Within HSE06 hybrid DFT, the Vac_C–Al_Si center in beta-SiC (3C polytype, charge 0, spin 1/2, about Cs symmetry, nucleus: Si with 3 C at 1.87 to 1.90 Å, with the most spin) (remark: the isotropic part lacks core polarization) is found to have a ²⁹Si principal hyperfine coupling constant (smallest in magnitude) of -306 MHz, a ²⁹Si principal hyperfine coupling constant (intermediate in magnitude) of -308 MHz and a ²⁹Si HF tensor principal value A_ii (largest in magnitude) of -446 MHz.